{"compound": "Sc6WO12", "space_group": "R-3, rhombohedral", "method": "DFT (r2SCAN)", "net magnetization [μB/atom]": 0.00}
{"compound": "LiMgBO3", "space_group": "C2/c, monoclinic", "method": "DFT (r2SCAN)", "net magnetization [μB/atom]": 0.00}
{"compound": "Tl2Te3", "space_group": "Cmcm, orthorhombic", "method": "DFT (r2SCAN)", "net magnetization [μB/atom]": 0.00}
{"compound": "KSn2Ta3O10", "space_group": "P4/mmm, tetragonal", "method": "DFT (r2SCAN)", "net magnetization [μB/atom]": 0.00}
{"compound": "FeIr5", "space_group": "P4/mmm", "method": "DFT (r2SCAN)", "net magnetization [μB/atom]": 0.00}
{"compound": "SrPtBi", "space_group": "Pnma, orthorhombic", "method": "r2SCAN+rVV10", "net magnetization [μB/atom]": 0.00}
{"compound": "La2H3", "space_group": "R-3m, rhombohedral", "method": "r2SCAN+rVV10", "net magnetization [μB/atom]": 0.00}
{"compound": "Cs2Cu2SnS4", "space_group": "C2, monoclinic", "method": "DFT (r2SCAN)", "net magnetization [μB/atom]": 0.00}
{"compound": "SrCu2P2", "space_group": "I4/mmm", "method": "DFT (r2SCAN)", "net magnetization [μB/atom]": 0.00}
{"compound": "Y3Co3Ga8", "space_group": "Immm, orthorhombic", "method": "DFT (r2SCAN)", "net magnetization [μB/atom]": 0.00}
{"compound": "LaSn", "space_group": "P4/mmm, tetragonal", "method": "DFT (PBE)", "net magnetization [μB/atom]": 0.17}
{"compound": "Li2CaGe2", "space_group": "I4/mmm, tetragonal", "method": "r2SCAN+rVV10", "net magnetization [μB/atom]": 0.00}
{"compound": "Cs2KBiBr6", "space_group": "P21/c, monoclinic", "method": "r2SCAN+rVV10", "net magnetization [μB/atom]": 0.00}
{"compound": "K2PdBr4", "space_group": "P4/mmm, tetragonal", "method": "r2SCAN+rVV10", "net magnetization [μB/atom]": 0.00}
{"compound": "Li5Hg2Bi5", "space_group": "P4/mmm, tetragonal", "method": "r2SCAN+rVV10", "net magnetization [μB/atom]": 0.00}
{"compound": "BaAlF5", "space_group": "P212121, orthorhombic", "method": "DFT (r2SCAN)", "net magnetization [μB/atom]": 0.00}
{"compound": "Cs4Te2Se3S", "space_group": "P1, triclinic", "method": "r2SCAN+rVV10", "net magnetization [μB/atom]": 0.00}
{"compound": "wurtzite ZnO", "method": "r2SCAN+rVV10", "net magnetization [μB/atom]": 0.00, "measured": "ZnO (P63mc): saturation moment per atom = 0.0045 μB (298 K, defect-induced magnetism, 480 nm thick film, maximum versus thickness; bulk is diamagnetic, SQUID magnetometry)"}
{"compound": "Ti2CuH3", "space_group": "P4/nmm, tetragonal", "method": "DFT (r2SCAN)", "net magnetization [μB/atom]": 0.00}
{"compound": "SrCa2Bi2", "space_group": "P-3m1, trigonal", "method": "DFT (PBEsol)", "net magnetization [μB/atom]": 0.00}
{"compound": "LiCaCeIr3", "space_group": "R3m, rhombohedral", "method": "DFT (r2SCAN)", "net magnetization [μB/atom]": 0.00}
{"compound": "LiPa7As4S12", "space_group": "P1, triclinic", "method": "DFT (r2SCAN)", "net magnetization [μB/atom]": 0.00}
{"compound": "Sr2BiSbO6", "space_group": "R-3, rhombohedral", "method": "DFT (r2SCAN)", "net magnetization [μB/atom]": 0.00}
{"compound": "Rb2CaSnF6", "space_group": "Fm-3m, cubic", "method": "r2SCAN+rVV10", "net magnetization [μB/atom]": 0.00}
{"compound": "SbOBr", "space_group": "C2/c", "method": "r2SCAN+D4", "net magnetization [μB/atom]": 0.00}
{"compound": "Hg3OCl", "space_group": "C2/c, monoclinic", "method": "DFT (r2SCAN)", "net magnetization [μB/atom]": 0.00}
{"compound": "AgScO2", "space_group": "P63/mmc, hexagonal", "method": "DFT (r2SCAN)", "net magnetization [μB/atom]": 0.00}
{"compound": "Li9Y", "space_group": "R-3m, rhombohedral", "method": "DFT (r2SCAN)", "net magnetization [μB/atom]": 0.00}
{"compound": "Ta3SbS4Cl2", "space_group": "C2/m, monoclinic", "method": "optB86b-vdW", "net magnetization [μB/atom]": 0.00}
{"compound": "Cs2AgCoF6", "space_group": "Fm-3m, cubic", "method": "r2SCAN+rVV10", "net magnetization [μB/atom]": 0.00}
{"compound": "Y2H5", "space_group": "P4/mmm, tetragonal", "method": "DFT (r2SCAN)", "net magnetization [μB/atom]": 0.00}
{"compound": "RbSrI3", "space_group": "R-3, rhombohedral", "method": "r2SCAN+rVV10", "net magnetization [μB/atom]": 0.00}